PH3 on the bare MgO(100) surface, coverage 0.71 per nm², intact | r2SCAN+rVV10 | shortest bond from adsorbate P to surface Mg 2.87 Å | largest change in P-H bond length on adsorption -0.003 Å